With DFT-PBE, we obtain for orthorhombic TaWMo (space group Cmmm) a calculated band-gap energy of 0.0 eV. With r2SCAN+SOC, we obtain for a neutral Zr vacancy (site 1 of 2) in Zr3TiN4 (space group P4/mmm) (under +0.75% of biaxial strain in the (001) plane, 32-atom cell) an average DOS within approximately ±0.4 eV of the Fermi level of 0.354 states/eV per atom. With MACE-MPA-0 (machine-learned potential), we obtain for orthorhombic TaNiSi2 (space group Pmn21) a mean atomic volume of 13 Å3/atom. With DFT-PBE, we obtain for a Mn-on-Ti substitution (Mn_{Ti}) in tetragonal TiTaO4 (space group I41md) (25% Mn) a net magnetic moment of the simulation cell (spin only) of 6.918 μ_B and a largest local spin magnetic moment μ_spin of 3.903 μ_B. Calculations on rhombohedral NaLiTaNbO6 (space group R3) with DFT-PBE yield a directional harmonic mean hole mass ⟨1/mh*⟩⁻¹ of 2.977 m₀ and a NaLiTa2O6–NaLiNb2O6 mixing energy (R3 endmembers as reference) of 2.525 meV/atom. With MACE-MPA-0 (machine-learned potential), we obtain for a (10-11) slab of rhombohedral Ag4Al (space group R-3m) (7.5 Å film) a γ_surf of 0.8 J m⁻². Calculations on a (100) slab of tetragonal Sr2ZrTiO6 (space group I4/m) (5.6 Å film) with PBE+U yield a VBM depth below vacuum of 5.0 eV. With DFT-PBE, we obtain for a (101) slab of tetragonal PtPb4 (space group P4/nbm) (4.4 Å film) an average DOS within approximately ±0.2 eV of the Fermi level of 0.482 states/eV per atom. Calculations on a (110) slab of tetragonal RuIr (space group P4/mmm) (5.7 Å film) with DFT-PBEsol yield a workfunction of 5.2 eV. With DFT-PBE, we obtain for a (10-11) slab of corundum-type Ti2O3 (space group R-3c) (8.3 Å film) a γ_surf of 1.6 J m⁻². Calculations on a (11-20) slab of trigonal MgCd2SeTe2 (space group P3m1) (6.7 Å film) with DFT-r2SCAN yield an electron affinity χ of 3.5 eV. Calculations on a neutral Al vacancy (site 5 of 5) in WMoAl10 (space group P312) (36-atom cell) with DFT-PBEsol yield a mean outward relaxation of the nearest neighbours around the defect of -0.050 Å and a largest host-atom relaxation distance of 0.133 Å.